PBEsol gives an ultrathin sheet of Hf2Sn2Te3SSe4 (remark: doubtful: it includes the strain energy of another functional's geometry) an energy of mixing from HfSnS2Se2 and HfSnTe2Se2 as such sheets of 2.867 meV/atom.